- interstitial oxygen in amorphous InGaZnO4 quenched at 3 K/ps, charge -2, as an oxide ion, with O bonded to Ga at 1.94 Å, Ga at 2.05 Å, In at 2.17 Å, In at 2.26 Å: DFT (r2SCAN) (remark: a learned potential made the glass) highest harmonic vibrational frequency of the defect atoms (host fixed) 558 1/cm, net atomic charge of that O from Bader analysis -1.32 e